DFT results

When the wurtzite zinc telluride (11-20) surface (thickness t = 8.5 Å) is calculated with PET-OMAD-S (machine-learned potential), the surface energy is 0.3 J/m². In the lab, ZnTe (F-43m) shows a surface energy of 0.56 J/m² ((110) face, fracture energy, fracture experiments).

We ran PBEsol on the (11-20) surface of Ga5P2As3 [R3m] (3.9 Å film) and found that its surface energy is 0.6 J/m².

When the (10-10) surface of hcp Co [P63/mmc] (13.0 Å film) is calculated with PW91 (remark: doubtful: it includes the strain energy of another functional's geometry), the surface energy is 2.3 J/m². Experiment gives Co (β (HCP), P63/mmc) a mean surface energy of 2.1 J/m².

When the (100) surface of CdZn4SSe4 [Imm2] (6.0 Å film) is calculated with PBEsol, the surface energy is 0.4 J/m².

When the trigonal calcium magnesium antimonide CaMg2Sb2 (0001) surface [P-3m1, trigonal] (thickness t = 7.5 Å) is calculated with PET-OMAD-S (machine-learned potential), the surface energy is 0.6 J/m².

When the (110) surface of KH [Fm-3m] (15.9 Å film) is calculated with PBEsol, the surface energy is 0.3 J/m².

When the B4 zinc(II) oxide (10-10) surface (thickness t = 11.2 Å) is calculated with LDA (remark: doubtful: it includes the strain energy of another functional's geometry), the surface energy is 1.1 J/m².

We ran PBE on the (001) surface of MgZnO2 [I41/amd] (4.3 Å film) and found that its surface energy is 0.7 J/m².